Simulation summary

We ran BLYP on GeO₄Ti [Cmmm, orthorhombic] (+0.75% uniaxial strain along [001]) and found that its atomic volume is 10.7 Å³/atom. When AlAs₃BIn [Cm, monoclinic] is calculated with r2SCAN meta-GGA, the longitudinal sound velocity v_l (polycrystalline) is 5.443 km/s, the transverse acoustic velocity v_T in polycrystalline form is 3.166 km/s and the Debye temperature Θ_D from the average sound velocity is 378.6 K. When Al₅As₃GaP₃ [P3m1, trigonal] is calculated with DFT (PBEsol), the atomic volume is 21.6 Å³/atom. When Be₂Ta [P6/mmm, hexagonal] is calculated with DFT (PBEsol), the enthalpy of formation is -0.19 eV atom⁻¹. When Ag₄CuIn₃ [P6̄m2, hexagonal] is calculated with DFT (PBEsol), the atomic volume is 19.0 Å³/atom. When GeInS₃ [C2/m, monoclinic] is calculated with TASK, the electron effective mass m* is 0.34 m_0. We ran r2SCAN+rVV10 on Ge₂I₆Mn [C2/m, monoclinic] and found that its atomic volume is 35.0 Å³/atom. We ran DFT-LDA on As₂CaSi [I4̄2d, tetragonal] (remark: without LO-TO splitting) and found that its highest-frequency Γ mode without LO–TO splitting is 420 cm^-1. We ran r2SCAN meta-GGA on HfNb₃ [Fm3̄m, cubic] and found that its atomic volume is 18.9 Å³/atom. When CdPb₃S₂Te₂ [Pmmm, orthorhombic] is calculated with DFT (PBEsol), the highest Γ-point phonon frequency of the simulation cell is 153.0 cm^-1. We ran r2SCAN meta-GGA on CGeV₂ [P6₃/mmc, hexagonal] (+2.25% shear strain between [1-100] and [11-20]) and found that its ρ(300 K) is 28.3 micro-ohm cm. Measurements on unstrained CGeV2 (P63/mmc) find a resistivity of 36 μΩ cm (300 K). When Ba₂HfLaO₆ [C2/m, monoclinic] is calculated with MACE-MPA-0 (machine-learned potential), the enthalpy of formation is -3.14 eV atom⁻¹.